{"formula": "gaseous P(vinyl)3", "case": "name: trivinylphosphine", "xc": "binary-encounter-Bethe (BEB) theory on G0W0 levels//ωB97X-D3(BJ)", "remark": "this method missed its lab check", "peak total electron-impact ionisation cross-section [Å²]": 19.7}
{"formula": "amorphous SiO2 structure of typical density obtained via bond-switching moves", "case": "one Cl2 molecule, at one cell's bottleneck, in a ring of 7 Si and 7 O atoms, centred 1.94 Å from the nearest atom of the undisturbed glass, closest contact Cl to O 2.66 Å", "xc": "r2SCAN+rVV10", "remark": "not checked against measurements; the glass is a bond-switching model", "gas permeation barrier, taken as the maximum insertion energy along the easiest path through the glass with respect to the free gas [eV]": 1.74, "diffusion activation energy E_D (maximum along the most favourable pathway through the glass, measured from the most stable site) [eV]": 2.34, "zero-point energy (ZPE) correction to the energy barrier for permeation [eV]": 0.05}
{"formula": "Sc,W-codoped polar orthorhombic HfO2 (Pca2₁) with 6.25% Sc and 3.12% W on the cation sites", "case": "stress-free, one quasi-random Hf29Sc2WO64 cell, uniform polarization reversal with the polar and spacer layers swapping roles", "xc": "r2SCAN+rVV10", "remark": "not checked against measurements; another path to the same state is lower", "polarization switching barrier [meV per formula unit]": 81.4}
{"formula": "amorphous In-Ga-Zn oxide (In:Ga:Zn = 1:1:2)", "case": "O atom (neighbours Ga at 1.82 Å (which has 4 O), Zn at 1.93 Å (5 O), In at 2.21 Å (6 O)), defect-free, quenched sample 6, 1 eV broadening, energy scale calibrated to ZnO's measured peak", "xc": "LAK with a full core hole on r2SCAN geometries", "remark": "not checked against measurements; a learned potential made the glass", "absolute height of the 1st of 2 peaks in the oxygen K-edge absorption spectrum [Mb]": 0.99, "O K-edge absorption cross section at the 2nd of 2 peaks [Mb]": 0.88}
{"formula": "β-gallia", "case": "N_O–Va_Ga pair, on the Ga site with 4 O neighbours at a mean 1.84 Å and the O site with 3 Ga neighbours at a mean 1.91 Å, net spin 1 μB at charge +3 and 0 μB at charge +2, in a metastable form at charge +2", "xc": "r2SCAN meta-GGA", "remark": "one charge is never the lowest (negative U); the same atoms are lower as another defect; it has rearranged away from the named sites; this method missed its lab check", "(+2/+3) thermodynamic transition level above the valence band edge [eV]": 0.43, "(+2/+3) thermodynamic transition level below the conduction band edge [eV]": 2.59}
{"formula": "cubic boron nitride", "case": "Mg_B–Va_N pair, charge +1, spin 1/2, about C3v symmetry, nucleus: B with 4 N at 1.55 to 1.57 Å, 2.58 Å from the atom with the most spin, mean of 3 alike", "xc": "PBEsol on HSE06 geometries", "isotropic hyperfine parameter a for ¹¹B [MHz]": 3.19, "axial part b of the boron-11 hyperfine tensor (where A∥ = a + 2b) [MHz]": 0.66, "Voronoi atomic spin population ρ [electrons]": 0.004}
{"formula": "amorphous In-Ga-Zn oxide (In:Ga:Zn = 2:1:2)", "case": "Ga atom (bonded to 5 O; to 4 O without the defect; 3.36 Å from the defect) at interstitial H (charge -1; as H on metal; nearest metals Ga at 1.7 Å, In at 1.8 Å, Zn at 3.0 Å, In at 3.0 Å and Zn at 3.1 Å)", "xc": "HSE06 on r2SCAN geometries", "remark": "such values missed their lab check; a learned potential made the glass; usually not the lowest form at this charge; includes a lasting rearrangement of the glass", "⁷¹Ga QCC (C_Q) [MHz]": 13.5}
{"formula": "amorphous gallium zinc oxide with an atomic Ga:Zn ratio of 1:1", "case": "O atom (of a hydroxyl; neighbours Ga at 1.89 Å (which has 4 O), Zn at 2.01 Å (4 O), Zn at 2.25 Å (4 O); H at 1.011 Å; 1.01 Å from the defect) at interstitial H (charge +1; as a hydroxyl; nearest metals Ga at 2.3 Å, Zn at 2.4 Å, Zn at 2.5 Å, Ga at 2.7 Å and Ga at 2.8 Å), 1 eV broadening, energy scale calibrated to ZnO's measured peak", "xc": "LAK with a full core hole on r2SCAN geometries", "remark": "such values missed their lab check; a learned potential made the glass", "O K-edge onset energy (σ = 0.25 Mb) [eV]": 534.08, "center of gravity of the O K-edge absorption from 528 to 548 eV [eV]": 539.54, "O K-edge XAS peak position (only peak) [eV]": 539.5}
{"formula": "gaseous HfCl3(OSiH3)", "case": "name: trichloro(siloxo)hafnium", "xc": "G0W0@ωB97X-D3(BJ)//ωB97X-D3(BJ)", "remark": "not checked against measurements", "binding energy of the occupied level numbered 7 from the HOMO, degenerate sets counted once [eV]": 14.4, "binding energy of the occupied level numbered 8 from the HOMO, degenerate sets counted once [eV]": 15.4, "binding energy of the occupied level numbered 9 from the HOMO, degenerate sets counted once [eV]": 18.8, "binding energy of the occupied level numbered 10 from the HOMO, degenerate sets counted once [eV]": 24.8, "binding energy of the occupied level numbered 11 from the HOMO, degenerate sets counted once [eV]": 30.4}
{"formula": "2H-MoTe2 (space group P63/mmc) with O replacing 1% of the Te atoms (2.6×10²⁰ cm⁻³)", "case": "bulk layered crystal, periodic array of neutral dopants, at the undoped r2SCAN+rVV10 lattice, no spin-orbit coupling", "xc": "r2SCAN on r2SCAN+rVV10 geometries", "remark": "not checked against measurements", "separation of the K conduction valley above the conduction band edge in the pristine host [eV]": 0.138, "change in the K-point conduction valley energy measured from the band edge due to doping [eV]": -0.047, "undoped-host depth of the valence-band extremum at K below the valence-band edge [eV]": 0.071, "change in the K-point valence valley depth below the VBM due to doping [eV]": 0.045}
{"formula": "bare ruthenium (0001) substrate", "case": "band of the C-O stretch of O bonded to C and Ru (one mode per cell) at the reacting site after the step CoCp(CO)2 → Co(C5H5)(CO)* + CO*, 1.0 nm² cell", "xc": "DFT (PBEsol)", "remark": "not checked against measurements; the product may have lower forms", "per-cell infrared absorption intensity for light polarized normal to the surface [km/mol]": 10}
{"formula": "rock-salt PbSe", "sg": "Fm-3m", "case": "Mg on Pb's site", "xc": "DD-RSH-CAM", "shortest Mg–Se bond length, q = 0 [Å]": 2.79, "displacement of Mg from the lattice site in charge state 0 [Å]": 0.01}